Formula, Symmetry, Case, Functional, Magnetization M [μ_B/atom]
VSn2Pt2S10, P-3m1, on the lattice of VSn2Pt2Se10, r2SCAN+D3(BJ), 0.07